First-principles data

We ran r2SCAN meta-GGA on GaPd5Y6 (Cmmm) and found that its average QTAIM charge of Y is 1.63 e, its average QTAIM charge of Pd is -1.69 e and its average QTAIM charge of Ga is -1.33 e.

When FeLi2Br4 (Cmmm) is calculated with r2SCAN+U, the average QTAIM charge of Li is 0.91 e, the average QTAIM charge of Fe is 1.25 e and the average QTAIM charge of Br is -0.77 e.

We ran r2SCAN meta-GGA on Zn3Ti3N (Fd-3m) and found that its average QTAIM charge of Ti is 1.31 e, its average QTAIM charge of Zn is -0.67 e and its average QTAIM charge of N is -1.94 e.

We ran r2SCAN meta-GGA on Mn4MoSc (F-43m) and found that its average QTAIM charge of Sc is 1.51 e, its average QTAIM charge of Mo is -0.36 e and its average QTAIM charge of Mn is -0.29 e.

We ran r2SCAN meta-GGA on Pt3Ba2O8 (C2/m) and found that its average QTAIM charge of Ba is 1.62 e, its average QTAIM charge of Pt is 1.56 e and its average QTAIM charge of O is -0.99 e.

When In3Ag (P4/mmm) is calculated with r2SCAN meta-GGA, the average QTAIM charge of Ag is -0.29 e and the average QTAIM charge of In is 0.10 e.

When Ir3Rh3Ti2 (Pmmm) is calculated with r2SCAN meta-GGA, the average QTAIM charge of Ti is 1.60 e, the average QTAIM charge of Rh is -0.38 e and the average QTAIM charge of Ir is -0.68 e.

We ran r2SCAN meta-GGA on YAu8 (I4/mmm) and found that its average QTAIM charge of Y is 1.88 e and its average QTAIM charge of Au is -0.23 e.

When BiClF2 (Cmcm) is calculated with r2SCAN+rVV10, the average QTAIM charge of Bi is 2.15 e, the average QTAIM charge of Cl is -0.61 e and the average QTAIM charge of F is -0.77 e.

When Pb2Fr3F7 (I4/mmm) is calculated with r2SCAN meta-GGA, the average QTAIM charge of Fr is 0.92 e, the average QTAIM charge of Pb is 1.57 e and the average QTAIM charge of F is -0.84 e.

We ran r2SCAN+rVV10 on NiSr2Sb2 (C2/m) and found that its average QTAIM charge of Sr is 1.39 e, its average QTAIM charge of Ni is -0.51 e and its average QTAIM charge of Sb is -1.13 e.

When Ag3PtCl8 (C222) is calculated with r2SCAN+rVV10, the average QTAIM charge of Ag is 0.71 e, the average QTAIM charge of Pt is 1.08 e and the average QTAIM charge of Cl is -0.40 e.